MACE-MPA-0 (machine-learned potential) run on ZrTiO4 in Pmc21 (remark: doubtful) finished: average volume per atom = 19.5 Å^3/atom